Relaxed structures from a DFT study of interstitial Be at the threading edge (a-type) dislocation in AlN (P63mc)

They can include metastable forms and reference structures, such as a clean host or a free molecule. Learned potentials proposed many of the starting structures, and made any amorphous part.

The defect in the dipole's cell (Al340BeN340, charge -1, net moment 1 μB), relaxed in r2SCAN:
681
Lattice="26.4386 0 -0.0002 1.6211 26.9622 -0.0001 0 0 9.9566" pbc="T T T"
Al 17.783 13.775 0.003
Al 14.874 13.994 0.001
Al 19.301 16.433 0.012
Al 16.399 16.67 0.012
Al 13.461 16.859 0.003
Al 18.02 19.335 0.028
Al 15.049 19.518 0.014
Al 12.028 19.635 0.001
Al 16.872 22.121 0.012
Al 13.707 22.269 0.002
Al 18.785 24.61 0.001
Al 15.462 24.836 0.001
Al 20.887 19.079 0.056
Al 20.128 21.855 0.059
N 8.982 9.056 1.823
N 22.189 16.299 1.847
N 25.08 16.452 1.828
N 1.541 16.693 1.848
N 23.582 19.092 1.768
N 26.412 19.344 1.816
N 24.457 21.851 1.805
N 27.581 22.106 1.837
N 22.202 0.134 1.897
N 18.932 0.15 1.904
N 15.61 0.342 1.908
N 25.524 0.283 1.889
N 2.409 0.463 1.888
N 5.718 0.625 1.895
N 12.285 0.56 1.905
N 8.998 0.677 1.902
N 20.58 2.805 1.897
N 23.812 2.833 1.893
N 17.343 2.877 1.902
N 0.657 2.96 1.892
N 3.976 3.134 1.895
N 14.043 3.057 1.905
N 7.335 3.326 1.901
N 10.686 3.291 1.905
N 19.021 5.508 1.897
N 22.192 5.482 1.892
N 25.378 5.536 1.891
N 15.822 5.616 1.904
N 2.171 5.672 1.895
N 12.543 5.83 1.911
N 5.474 5.889 1.905
N 8.986 6.249 1.934
N 20.663 8.191 1.887
N 23.722 8.2 1.883
N 17.622 8.272 1.891
N 26.772 8.299 1.88
N 14.631 8.44 1.889
N 3.333 8.485 1.876
N 11.751 8.717 1.864
N 6.205 8.772 1.854
N 22.189 10.903 1.876
N 19.211 10.956 1.885
N 25.17 10.969 1.87
N 1.679 11.144 1.869
N 16.268 11.116 1.888
N 13.367 11.349 1.881
N 4.585 11.385 1.866
N 7.486 11.62 1.857
N 10.48 11.604 1.863
N 20.714 13.634 1.876
N 23.66 13.637 1.858
N 17.793 13.792 1.889
N 26.584 13.808 1.857
N 3.057 14.034 1.862
N 14.888 14.015 1.89
N 5.987 14.235 1.865
N 11.969 14.223 1.879
N 8.981 14.3 1.87
N 19.297 16.449 1.889
N 16.402 16.689 1.9
N 4.482 16.88 1.861
N 13.468 16.877 1.89
N 7.474 16.977 1.872
N 10.483 16.976 1.881
N 17.988 19.349 1.91
N 2.919 19.523 1.851
N 15.035 19.532 1.9
N 5.933 19.636 1.869
N 12.024 19.642 1.89
N 8.98 19.678 1.88
N 16.85 22.118 1.91
N 4.27 22.243 1.868
N 7.414 22.328 1.882
N 10.556 22.337 1.892
N 13.697 22.266 1.901
N 22.183 24.346 1.906
N 18.774 24.587 1.919
N 25.605 24.564 1.87
N 2.491 24.769 1.876
N 15.456 24.818 1.91
N 5.755 24.915 1.884
N 8.986 24.988 1.893
N 12.207 24.957 1.901
N 20.837 19.111 1.95
N 20.081 21.857 1.999
Al 26.588 15.6 2.449
Al 25.054 18.231 2.417
Al 1.488 18.488 2.441
Al 26.116 21.115 2.422
Al 2.739 21.301 2.446
Al 23.994 23.585 2.433
Al 27.326 23.865 2.444
Al 22.198 1.945 2.473
Al 18.953 1.966 2.477
Al 15.661 2.141 2.482
Al 25.478 2.072 2.471
Al 2.349 2.247 2.472
Al 5.682 2.423 2.475
Al 12.33 2.361 2.482
Al 9.003 2.488 2.478
Al 20.601 4.606 2.478
Al 23.795 4.632 2.476
Al 0.584 4.749 2.476
Al 17.401 4.678 2.482
Al 14.147 4.848 2.486
Al 3.861 4.916 2.479
Al 7.235 5.117 2.497
Al 10.803 5.074 2.509
Al 19.116 7.306 2.485
Al 22.195 7.28 2.48
Al 25.279 7.334 2.478
Al 16.062 7.412 2.489
Al 1.905 7.461 2.48
Al 4.9 7.649 2.483
Al 13.065 7.599 2.491
Al 7.712 7.949 2.495
Al 10.223 7.909 2.493
Al 20.687 9.985 2.483
Al 23.699 9.995 2.476
Al 17.693 10.069 2.488
Al 26.696 10.097 2.473
Al 14.74 10.241 2.487
Al 3.211 10.282 2.473
Al 6.111 10.541 2.474
Al 11.838 10.498 2.481
Al 8.977 10.754 2.476
Al 19.215 12.744 2.487
Al 22.191 12.688 2.475
Al 25.167 12.759 2.465
Al 1.663 12.942 2.464
Al 16.278 12.913 2.489
Al 13.367 13.14 2.486
Al 4.577 13.171 2.469
Al 7.496 13.368 2.477
Al 10.457 13.356 2.483
Al 20.712 15.408 2.484
Al 23.675 15.412 2.456
Al 17.787 15.581 2.497
Al 3.058 15.827 2.459
Al 14.881 15.81 2.493
Al 5.997 16.009 2.471
Al 11.95 15.998 2.487
Al 8.976 16.069 2.48
Al 22.229 18.047 2.458
Al 19.336 18.22 2.512
Al 16.456 18.486 2.503
Al 4.447 18.665 2.461
Al 13.499 18.663 2.492
Al 7.462 18.758 2.473
Al 10.491 18.757 2.482
Be 23.677 20.573 2.454
Al 18.337 21.113 2.505
Al 15.224 21.313 2.491
Al 5.858 21.419 2.463
Al 12.104 21.427 2.483
Al 8.982 21.462 2.474
Al 20.4 23.64 2.501
Al 17.051 23.894 2.49
Al 4.154 24.023 2.457
Al 7.382 24.115 2.468
Al 10.586 24.126 2.477
Al 13.796 24.053 2.484
Al 22.192 26.198 2.468
Al 25.519 26.346 2.463
Al 18.853 26.387 2.481
Al 2.407 26.544 2.464
Al 15.524 26.61 2.482
Al 5.712 26.703 2.467
Al 8.985 26.785 2.473
Al 12.238 26.754 2.479
Al 21.239 20.663 3.002
N 23.037 20.736 3.939
N 10.256 7.824 4.347
N 7.683 7.852 4.345
N 8.976 10.723 4.332
N 23.664 15.39 4.335
N 26.589 15.582 4.336
N 3.068 15.806 4.347
N 22.119 18.002 4.319
N 24.996 18.222 4.295
N 1.47 18.469 4.329
N 26.022 21.106 4.318
N 23.952 23.686 4.342
N 18.947 1.99 4.391
N 22.198 1.971 4.384
N 25.482 2.104 4.379
N 15.657 2.166 4.394
N 2.351 2.277 4.381
N 12.323 2.389 4.397
N 5.686 2.451 4.389
N 9.003 2.512 4.394
N 20.601 4.619 4.383
N 23.795 4.647 4.38
N 17.402 4.692 4.388
N 0.581 4.769 4.379
N 3.856 4.939 4.385
N 14.148 4.867 4.393
N 7.245 5.146 4.395
N 10.78 5.112 4.398
N 19.12 7.302 4.378
N 22.195 7.278 4.374
N 25.275 7.332 4.37
N 16.074 7.402 4.378
N 1.891 7.454 4.367
N 4.868 7.624 4.362
N 13.094 7.573 4.371
N 17.685 10.05 4.376
N 20.684 9.971 4.371
N 23.7 9.982 4.365
N 26.7 10.082 4.361
N 14.732 10.217 4.376
N 3.216 10.262 4.361
N 6.115 10.511 4.352
N 11.832 10.468 4.363
N 19.198 12.716 4.373
N 22.187 12.667 4.361
N 25.174 12.739 4.351
N 1.676 12.92 4.353
N 16.255 12.883 4.379
N 4.591 13.148 4.355
N 13.349 13.115 4.374
N 7.503 13.347 4.351
N 10.447 13.334 4.358
N 20.681 15.368 4.363
N 17.751 15.54 4.383
N 14.859 15.785 4.383
N 6.005 15.992 4.355
N 11.937 15.98 4.372
N 8.974 16.055 4.362
N 19.242 18.152 4.384
N 16.418 18.46 4.393
N 13.482 18.649 4.384
N 4.444 18.654 4.352
N 10.485 18.749 4.374
N 7.46 18.751 4.364
N 18.249 21.108 4.418
N 2.714 21.304 4.352
N 15.2 21.315 4.401
N 5.852 21.424 4.366
N 12.097 21.43 4.387
N 8.98 21.467 4.376
N 20.397 23.616 4.425
N 17.043 23.916 4.409
N 27.313 23.888 4.359
N 4.153 24.042 4.368
N 7.384 24.131 4.377
N 10.586 24.141 4.386
N 13.793 24.071 4.396
N 22.175 26.234 4.392
N 18.849 26.409 4.399
N 25.52 26.389 4.376
N 2.409 26.576 4.375
N 15.518 26.64 4.397
N 5.717 26.73 4.38
N 8.987 26.807 4.386
N 12.236 26.777 4.392
Al 12.553 5.836 4.947
Al 5.455 5.897 4.939
Al 8.978 6.306 4.865
Al 8.979 8.998 4.946
Al 26.589 13.802 4.95
Al 25.062 16.464 4.938
Al 1.533 16.682 4.94
Al 23.461 19.115 4.915
Al 26.341 19.33 4.918
Al 2.883 19.512 4.944
Al 24.253 21.866 4.896
Al 27.499 22.093 4.944
Al 2.471 24.78 4.95
Al 18.931 0.174 4.965
Al 22.206 0.153 4.954
Al 25.52 0.306 4.955
Al 15.61 0.364 4.971
Al 2.403 0.485 4.958
Al 5.714 0.644 4.96
Al 12.283 0.582 4.969
Al 8.996 0.695 4.964
Al 20.581 2.819 4.963
Al 17.343 2.896 4.966
Al 23.815 2.85 4.958
Al 0.654 2.983 4.958
Al 14.043 3.079 4.966
Al 3.971 3.157 4.958
Al 7.332 3.349 4.955
Al 10.684 3.317 4.958
Al 19.027 5.514 4.966
Al 22.194 5.489 4.963
Al 25.375 5.547 4.958
Al 15.833 5.624 4.964
Al 2.159 5.684 4.954
Al 20.665 8.187 4.969
Al 23.722 8.199 4.964
Al 17.626 8.263 4.973
Al 26.768 8.296 4.961
Al 14.637 8.423 4.973
Al 3.324 8.473 4.962
Al 6.207 8.736 4.956
Al 11.747 8.684 4.962
Al 19.206 10.94 4.975
Al 22.191 10.895 4.967
Al 25.174 10.963 4.96
Al 1.684 11.132 4.958
Al 16.258 11.094 4.977
Al 13.354 11.325 4.972
Al 4.593 11.365 4.959
Al 7.493 11.592 4.962
Al 10.465 11.575 4.966
Al 20.706 13.612 4.975
Al 23.664 13.632 4.956
Al 17.775 13.762 4.982
Al 3.066 14.019 4.953
Al 14.87 13.991 4.978
Al 5.995 14.218 4.96
Al 11.952 14.202 4.973
Al 8.976 14.284 4.966
Al 22.171 16.282 4.963
Al 19.27 16.4 4.995
Al 16.385 16.663 4.986
Al 4.479 16.867 4.954
Al 13.454 16.858 4.981
Al 7.47 16.967 4.963
Al 10.474 16.964 4.972
Al 20.736 19.015 4.996
Al 17.956 19.319 5.007
Al 15.021 19.519 4.991
Al 5.917 19.631 4.959
Al 12.016 19.635 4.979
Al 8.971 19.674 4.969
Al 19.949 21.79 4.995
Al 16.813 22.127 5.003
Al 4.241 22.246 4.951
Al 7.402 22.333 4.962
Al 10.549 22.343 4.972
Al 13.687 22.273 4.983
Al 22.192 24.382 4.958
Al 18.778 24.601 4.982
Al 25.58 24.577 4.956
Al 15.455 24.841 4.978
Al 5.746 24.929 4.957
Al 8.982 25.002 4.964
Al 12.205 24.972 4.972
N 24.375 21.926 6.743
N 11.751 8.717 6.842
N 6.204 8.772 6.833
N 8.982 9.056 6.802
N 25.17 10.97 6.848
N 1.678 11.146 6.848
N 4.584 11.386 6.844
N 7.485 11.62 6.835
N 10.479 11.604 6.841
N 23.659 13.634 6.835
N 26.581 13.814 6.836
N 3.055 14.036 6.841
N 5.986 14.236 6.843
N 8.98 14.3 6.849
N 22.17 16.267 6.826
N 25.064 16.468 6.814
N 1.534 16.697 6.826
N 4.478 16.88 6.84
N 7.471 16.977 6.85
N 20.789 19.032 6.836
N 23.475 19.109 6.763
N 26.373 19.345 6.791
N 2.9 19.519 6.829
N 5.925 19.635 6.847
N 27.528 22.089 6.831
N 4.253 22.238 6.847
N 22.199 0.142 6.873
N 18.93 0.155 6.885
N 15.61 0.34 6.886
N 25.526 0.292 6.868
N 2.408 0.461 6.867
N 5.717 0.623 6.873
N 12.285 0.559 6.884
N 8.998 0.677 6.88
N 20.578 2.808 6.875
N 23.812 2.835 6.872
N 17.342 2.878 6.881
N 0.658 2.963 6.87
N 3.976 3.133 6.873
N 14.043 3.056 6.883
N 7.335 3.326 6.88
N 10.686 3.29 6.883
N 19.02 5.508 6.875
N 22.192 5.482 6.871
N 25.379 5.537 6.87
N 15.822 5.616 6.882
N 2.172 5.673 6.874
N 12.543 5.83 6.889
N 5.474 5.889 6.883
N 8.986 6.249 6.912
N 20.663 8.191 6.865
N 23.722 8.2 6.861
N 17.621 8.271 6.869
N 26.773 8.3 6.858
N 14.63 8.439 6.867
N 3.333 8.487 6.854
N 22.189 10.902 6.854
N 19.209 10.952 6.863
N 16.267 11.114 6.867
N 13.367 11.349 6.86
N 20.708 13.623 6.854
N 17.789 13.787 6.869
N 14.887 14.015 6.868
N 11.968 14.223 6.857
N 19.284 16.438 6.877
N 16.398 16.689 6.877
N 13.466 16.877 6.868
N 10.481 16.976 6.859
N 17.981 19.347 6.897
N 15.031 19.532 6.88
N 12.022 19.642 6.869
N 8.977 19.677 6.859
N 20.087 21.848 6.881
N 16.859 22.113 6.904
N 7.408 22.326 6.86
N 10.554 22.337 6.871
N 13.699 22.265 6.883
N 22.174 24.363 6.888
N 18.777 24.581 6.896
N 25.604 24.592 6.867
N 2.483 24.763 6.855
N 15.457 24.816 6.887
N 5.751 24.912 6.863
N 8.985 24.987 6.871
N 12.207 24.956 6.88
Al 25.944 21.116 7.349
Al 22.196 1.949 7.45
Al 25.48 2.077 7.45
Al 25.166 12.76 7.443
Al 1.661 12.946 7.442
Al 4.575 13.172 7.447
Al 23.671 15.409 7.432
Al 26.577 15.614 7.426
Al 3.052 15.831 7.437
Al 5.994 16.01 7.449
Al 22.209 18.017 7.427
Al 24.973 18.288 7.377
Al 1.453 18.496 7.415
Al 4.435 18.666 7.437
Al 2.702 21.298 7.417
Al 5.848 21.418 7.439
Al 23.981 23.572 7.409
Al 27.308 23.855 7.417
Al 4.148 24.019 7.434
Al 7.38 24.114 7.446
Al 22.191 26.205 7.447
Al 25.519 26.36 7.442
Al 2.404 26.541 7.44
Al 5.711 26.701 7.445
Al 18.952 1.969 7.456
Al 15.661 2.14 7.46
Al 2.349 2.246 7.45
Al 5.681 2.423 7.453
Al 12.33 2.36 7.46
Al 9.003 2.488 7.457
Al 20.6 4.607 7.457
Al 23.795 4.633 7.454
Al 17.401 4.679 7.461
Al 0.584 4.75 7.454
Al 14.146 4.848 7.465
Al 3.861 4.916 7.457
Al 7.235 5.117 7.476
Al 10.804 5.074 7.487
Al 19.116 7.306 7.463
Al 22.195 7.28 7.458
Al 25.279 7.334 7.456
Al 16.062 7.412 7.468
Al 1.906 7.462 7.458
Al 4.9 7.65 7.461
Al 13.064 7.599 7.47
Al 7.712 7.949 7.474
Al 10.222 7.909 7.471
Al 20.687 9.984 7.461
Al 23.699 9.995 7.454
Al 17.691 10.067 7.467
Al 26.696 10.098 7.451
Al 14.739 10.24 7.466
Al 3.21 10.284 7.451
Al 6.111 10.541 7.452
Al 11.837 10.498 7.459
Al 8.977 10.754 7.454
Al 19.211 12.738 7.467
Al 22.19 12.686 7.453
Al 16.274 12.911 7.469
Al 13.366 13.14 7.464
Al 7.495 13.369 7.455
Al 10.456 13.356 7.461
Al 20.7 15.392 7.468
Al 17.778 15.576 7.478
Al 14.879 15.811 7.471
Al 11.949 15.998 7.466
Al 8.974 16.069 7.458
Al 19.319 18.209 7.509
Al 16.45 18.485 7.485
Al 13.497 18.663 7.471
Al 7.457 18.758 7.45
Al 10.489 18.757 7.461
Al 21.389 20.629 7.533
Al 18.365 21.107 7.499
Al 15.229 21.311 7.476
Al 12.104 21.427 7.463
Al 8.98 21.462 7.452
Al 20.409 23.634 7.462
Al 17.053 23.894 7.472
Al 10.585 24.126 7.456
Al 13.797 24.053 7.463
Al 18.855 26.385 7.46
Al 15.525 26.609 7.461
Al 8.984 26.784 7.452
Al 12.238 26.754 7.457
N 25.275 7.332 9.348
N 1.891 7.453 9.345
N 4.868 7.623 9.34
N 13.094 7.575 9.349
N 10.257 7.824 9.326
N 7.684 7.852 9.323
N 20.684 9.972 9.35
N 23.701 9.982 9.343
N 26.701 10.079 9.339
N 3.217 10.261 9.339
N 6.116 10.51 9.33
N 11.833 10.469 9.341
N 8.977 10.723 9.31
N 22.189 12.667 9.339
N 25.178 12.734 9.329
N 1.68 12.917 9.331
N 4.593 13.147 9.333
N 7.504 13.347 9.33
N 10.449 13.334 9.336
N 20.698 15.377 9.346
N 23.681 15.376 9.313
N 26.604 15.574 9.313
N 3.075 15.804 9.326
N 6.009 15.992 9.333
N 8.978 16.055 9.341
N 22.205 17.999 9.307
N 25.048 18.208 9.261
N 1.491 18.468 9.307
N 4.454 18.653 9.329
N 7.467 18.751 9.342
N 21.4 20.719 9.346
N 26.073 21.106 9.274
N 2.734 21.302 9.325
N 5.86 21.424 9.343
N 27.321 23.891 9.337
N 4.156 24.043 9.346
N 18.949 1.99 9.37
N 22.199 1.971 9.363
N 25.48 2.102 9.359
N 15.656 2.168 9.372
N 2.352 2.278 9.359
N 12.323 2.388 9.375
N 5.686 2.451 9.367
N 9.003 2.512 9.372
N 20.602 4.619 9.362
N 23.795 4.647 9.358
N 17.403 4.692 9.367
N 0.581 4.768 9.358
N 3.857 4.939 9.363
N 14.148 4.868 9.371
N 7.245 5.146 9.373
N 10.78 5.112 9.376
N 19.12 7.303 9.356
N 22.195 7.279 9.352
N 16.075 7.403 9.357
N 17.686 10.053 9.355
N 14.734 10.22 9.355
N 19.202 12.722 9.353
N 16.262 12.891 9.358
N 13.353 13.117 9.352
N 17.773 15.561 9.364
N 14.87 15.79 9.362
N 11.943 15.981 9.35
N 19.353 18.209 9.388
N 16.464 18.47 9.375
N 10.494 18.75 9.353
N 13.502 18.651 9.363
N 18.377 21.129 9.413
N 15.236 21.313 9.381
N 12.11 21.429 9.366
N 8.987 21.466 9.354
N 23.953 23.6 9.352
N 20.399 23.664 9.397
N 17.054 23.919 9.386
N 7.386 24.131 9.355
N 10.589 24.14 9.364
N 13.799 24.068 9.374
N 22.189 26.229 9.373
N 18.848 26.418 9.376
N 25.515 26.383 9.358
N 2.41 26.578 9.352
N 15.52 26.638 9.376
N 5.717 26.73 9.358
N 8.988 26.806 9.364
N 12.237 26.776 9.37
Al 8.978 6.306 9.843
Al 18.934 0.171 9.941
Al 22.207 0.154 9.935
Al 25.521 0.303 9.933
Al 15.61 0.367 9.949
Al 2.404 0.486 9.935
Al 5.715 0.644 9.938
Al 12.284 0.581 9.947
Al 8.997 0.694 9.942
Al 20.583 2.819 9.942
Al 17.344 2.895 9.944
Al 23.815 2.851 9.937
Al 0.654 2.982 9.936
Al 14.043 3.079 9.944
Al 3.971 3.157 9.936
Al 7.333 3.349 9.933
Al 10.685 3.317 9.936
Al 19.027 5.514 9.944
Al 22.194 5.49 9.941
Al 25.375 5.547 9.937
Al 15.833 5.624 9.942
Al 2.159 5.683 9.933
Al 12.554 5.837 9.925
Al 5.455 5.897 9.917
Al 20.665 8.188 9.947
Al 23.722 8.199 9.942
Al 26.769 8.295 9.939
Al 3.325 8.472 9.94
Al 6.207 8.735 9.934
Al 11.747 8.684 9.94
Al 8.979 8.998 9.924
Al 22.191 10.895 9.945
Al 25.176 10.96 9.938
Al 1.686 11.13 9.936
Al 4.594 11.364 9.937
Al 7.494 11.592 9.94
Al 10.466 11.576 9.945
Al 23.669 13.625 9.935
Al 26.594 13.797 9.926
Al 3.068 14.018 9.93
Al 5.996 14.218 9.938
Al 8.978 14.284 9.944
Al 22.2 16.282 9.936
Al 25.078 16.454 9.899
Al 1.542 16.681 9.915
Al 4.485 16.867 9.931
Al 7.473 16.967 9.941
Al 23.551 19.129 9.863
Al 26.37 19.329 9.882
Al 2.899 19.512 9.919
Al 5.925 19.631 9.935
Al 8.978 19.674 9.946
Al 24.402 21.801 9.888
Al 27.538 22.098 9.892
Al 4.253 22.247 9.926
Al 7.408 22.333 9.939
Al 10.557 22.342 9.949
Al 22.189 24.371 9.933
Al 25.59 24.57 9.916
Al 2.477 24.785 9.926
Al 5.749 24.93 9.935
Al 8.985 25.001 9.942
Al 12.209 24.97 9.95
Al 17.627 8.264 9.951
Al 14.638 8.425 9.951
Al 19.208 10.943 9.954
Al 16.261 11.099 9.955
Al 13.355 11.327 9.951
Al 20.713 13.619 9.954
Al 11.955 14.202 9.952
Al 10.479 16.964 9.95
